Simulation summary

The (010) surface of BaO3 (space group No. 41) was studied in r²SCAN, where its ionization energy equals 4.64 eV.

Within r²SCAN, the (20-1) surface of Ag4In3AsSe8O32 (space group No. 12) is found to have an ionization energy of 6.25 eV.

Within r²SCAN, the (001) surface of SrNb2O4 (space group Pbcm) is found to have an ionization energy of 2.44 eV.

Within r²SCAN, the (112) surface of ordered Mg0.5Cd0.5Se (space group No. 115) is found to have an ionization energy of 6.28 eV.

Within r²SCAN+rVV10, the (001) surface of Ba3Zr2O7 (space group I4/mmm) is found to have an ionization energy of 4.10 eV.

The (102) surface of BeHgTe2 (space group No. 122) was studied in r²SCAN+rVV10, where its ionization energy equals 5.35 eV.

Within r²SCAN, the (10-1) surface of CdBi4O8 (space group No. 2) is found to have an ionization energy of 4.47 eV.

The (001) surface of ordered Sn0.75Ge0.25O2 (space group No. 71) was studied in r²SCAN, where its ionization energy equals 7.75 eV.

The (111) surface of Sr2CaPd3O6 (space group Fmmm) was studied in r²SCAN, where its ionization energy equals 4.27 eV.

Within r²SCAN+rVV10, the (0001) surface of ilmenite-type lithium niobate (space group No. 148) is found to have an ionization energy of 6.99 eV.

Within r²SCAN+D4, the (001) surface of ordered GeSe0.25S0.75 (space group No. 2) is found to have an ionization energy of 5.08 eV.

The (10-10) surface of hexagonal InFeO3 was studied in r²SCAN+U, where its ionization energy equals 5.79 eV.